Computed values

PBE0-D3(BJ)//ωB97X-D3(BJ) gives the gas-phase dissociative electron attachment e⁻ + (CH2SiH3)2 → SiH3CHCH2SiH3⁻ + H (parent molecule: 1,4-disilabutane) (remark: not checked against measurements) a thermochemical threshold E_th(0 K) of 2.92 eV. ωB97M-V//ωB97X-D3(BJ) predicts that the electron-induced loss of a singly charged bromine cation from gas-phase GaF2Br leaving neutral GaF2 and 2 free electrons (remark: not checked against measurements) has a thermochemical threshold E_th(0 K) of 15.17 eV. r²SCAN+rVV10 gives the band of the symmetric N-H stretch of hydrogen-bonded NH2 bonded to Si (one mode per cell) at the reacting site after the step N-H* + MoCl5 → N-MoCl4* + HCl on β-Si3N4(0001) with 6.0 NH2 and 6.0 NH per nm² (1.5 nm² cell) (remark: the product may have lower forms) a mean bond distance of the stretching bonds of 1.014 Å, a Cartesian IFC between the bonded atoms in the bond direction of 40.6 eV/Å² and a hydrogen-bond length from H to Cl or N of 2.42 Å. r²SCAN+rVV10 predicts that the etch step (*O)2Si(CH3)2 + H2O(g) → (*O)Si(CH3)2(OH) + *OH (H2O breaking the Si-O back bond) on a-SiO2 surface at a coverage of 4.1 Si-CH3 nm⁻² (central Si with r(Si–O) = 1.64, 1.65 Å and r(Si–C) = 1.84, 1.85 Å before reaction, scissile bond 1.64 Å, A_cell = 1.45 nm²) (remark: one patch of a glass that a learned potential made; one site of one small amorphous model) has a Si-O distance at the transition state (a bond that the reaction forms) of 1.84 Å, a O-H distance at the transition state (a bond that the reaction forms) of 1.47 Å, a scissile O–H bond length in the transition structure of 1.05 Å, a scissile Si–O bond length in the transition structure of 2.06 Å and a lower limit on the imaginary-mode frequency ν_i at the saddle point of 342 cm-1. r²SCAN+rVV10//rev-vdW-DF2 gives an adsorbed layer of carbon atoms on the N termination of epsilon-TaN(10-11) (1.12 nm² surface supercell) (remark: not checked against measurements; lies above a mixture of thinner and denser layers in rev-vdW-DF2) a mean formation energy per adsorbate at 4.5 per nm², against CH4(g) and H2(g) of 2.35 eV and a mean formation energy per adsorbate at 5.4 per nm², against CH4(g) and H2(g) of 2.56 eV. LAK on r²SCAN geometries gives an O atom (bonded to 1 In and 3 Zn; 2.77 Å from the defect) at an O vacancy holding one H (charge -1; as H on metal; the missing O was bonded to 3 In and 1 Zn; nearest metals In at 1.9 Å, Zn at 2.3 Å, In at 2.3 Å, In at 2.5 Å and In at 3.7 Å) in amorphous In-Ga-Zn oxide (In:Ga:Zn = 5:1:3) (remark: such values missed their lab check; a learned potential made the glass; it may ionize in a larger cell; metals trap two of the electrons, and in HSE06 such forms are almost never as stable as charge +1) a C_Q(¹⁷O) of 2.75 MHz. PW6B95-D3(BJ)//ωB97X-D3(BJ) gives an intermediate of the gas-phase ligand exchange RuCp2 + AlCl3 → RuCpCl + AlCpCl2 (singlet, with both the old and the new bonds) (remark: not checked against measurements) an enthalpy minus the summed enthalpies of the isolated reactants, all at 298 K of 67.5 kJ/mol. transition-state theory on optB88-vdW//r²SCAN+rVV10 gives bis(ethylcyclopentadienyl)ruthenium adsorbed on a full inhibitor layer of benzaldehyde (bound by benzaldehyde → C7H5O* + ½ H2; 2.5 per nm²), less one molecule per cell, on bare Ru(0001) (1.57 nm² cell, gas at 10 Pa) (remark: not checked against measurements; with estimated vibrations) a log10(equilibrium coverage) of the molecularly adsorbed species at 250 °C, as a fraction of sites and with reactions neglected of -2.3. HSE06 on r²SCAN geometries predicts that an In atom (with a share of the trapped electrons; neighbours O at 2.15, 2.17 and 2.36 Å; nearest metal Ga at 2.69 Å; 3.96 Å from the defect) at interstitial H (charge -1; as a hydroxyl; nearest metals Zn at 2.5 Å, Ga at 2.5 Å, In at 2.7 Å, Ga at 2.8 Å and Ga at 2.8 Å) in amorphous In-Ga-Zn-O (In:Ga:Zn = 2:2:1) (remark: such values missed their lab check, which had only other elements; a learned potential made the glass; metals trap two of the electrons, and in HSE06 such forms are almost never as stable as charge +1; the sign means little, as η is near 1) has an indium-115 quadrupolar coupling C_Q of 384 MHz and an asymmetry η_Q of the quadrupole coupling tensor of 0.92. transition-state theory on ωB97M-V//PBE0-D3(BJ) with Lindemann falloff gives the gas-phase reaction BH2I → BI + H2 (remark: this method missed its lab check on main-group rates) a log10 k(T, p) in s⁻¹ for T = 300 °C, p = 100 Pa, bath gas N2 of -21.5. PBEsol + a Boltzmann size-effect model gives MnP-type NiSi (Pnma) (averaged over orientations, single crystal with fully diffuse surfaces) (remark: not checked against measurements; its bulk resistivity comes from a calculation that missed its lab check) a resistivity at 295 K for a film thickness of 5 nm of 20.6 μΩ cm, a resistivity at 295 K for a film thickness of 10 nm of 14.9 μΩ cm, a resistivity at 295 K for a film thickness of 20 nm of 11.7 μΩ cm and a resistivity at 295 K for a film thickness of 50 nm of 9.79 μΩ cm. r²SCAN+rVV10 predicts that the reaction O-Hf(NMe2)3* + H2O → O-Hf(NMe2)2(OH)* + HNMe2 (co-reactant's ligand exchange; following O-H* + Hf(NMe2)4 → O-Hf(NMe2)3* + HNMe2; the grafted Hf is bonded to one O and one OH of the surface) on amorphous HfO2 with a surface OH concentration of 6.7 per nm² (surface cell area 1.19 nm²) (remark: one patch of a glass that a learned potential made) has a Bader partial charge of the reacting hafnium atom at the transition state of 2.52 e, a Bader partial charge of the reacting nitrogen atom at the transition state of -1.24 e, a Bader partial charge of the reacting oxygen atom at the transition state of -1.22 e and a Bader partial charge of the reacting hydrogen atom at the transition state of 0.56 e. PBE0-D3(BJ)//ωB97X-D3(BJ) gives the gas-phase dissociative ionization e⁻ + TaO(OMe) → Ta(OMe)⁺ + O + 2 e⁻ (remark: not checked against measurements; a ground state's spin is unsure) a thermochemical threshold E_th(0 K) of 14.42 eV. HISS predicts that a Ge dangling bond (backed by two Si and one Ge) with added F near the interface of SiO2 on relaxed Si0.25Ge0.75(001) (1.4 Å from interface 1 on the Si0.25Ge0.75 side) (remark: one site in one model; the site was built around H, so may be tight; a lower structure may be missing; not checked against measurements) has a ΔE(passivation) with F2 molecules as the source or sink of atoms, for ε_F at midgap in Si0.25Ge0.75 (negative values exothermic) of -4.02 eV and a passivation reaction energy (negative if exothermic) from HF, releasing 1/2 H2 (Fermi level at mid-gap of Si0.25Ge0.75) of -0.98 eV. r²SCAN-D4//ωB97X-D3(BJ) gives the gas-phase silylation Hf(N(CH3)2)4 + SiH4 → Hf(N(CH3)2)3(SiH3) + HN(CH3)2 (remark: not checked against measurements) an enthalpy of activation at 298 K (singlet pathway, from separated reactants) of 89.3 kJ/mol. HSE06 on r²SCAN geometries gives an O atom (bonded to 2 In and 1 Ga; to 1 In, 2 Ga and 1 Zn without the defect; 1.65 Å from the defect) at an O vacancy (charge +2; the missing O was bonded to 3 In; nearest metals In at 1.9 Å, In at 2.3 Å, In at 2.3 Å, Ga at 3.0 Å and Ga at 3.5 Å) in a-InGaZnO4 (cooling rate 3 K/ps) (remark: such values missed their lab check; a learned potential made the glass) a C_Q(¹⁷O) of 6.28 MHz.